Q: What does PBEsol give for D022 NbPd3 (space group I4/mmm) (+3.6% shear strain between [001] and [110])?
A: The mean distance to the nearest neighbour is 2.739 Å, the shortest distance from Pd to its first shell of neighbours is 2.736 Å and the longest distance from Pd to its first shell of neighbours is 2.816 Å.

Task: estimate the PET-MAD-S 1.6 (machine-learned potential) result for fcc Al (+1.5% biaxial strain in the (001) plane, other dimensions held).
Answer: energy relative to the unstrained cell 3.810 meV/atom and mean in-plane stress, positive in tension 2.498 GPa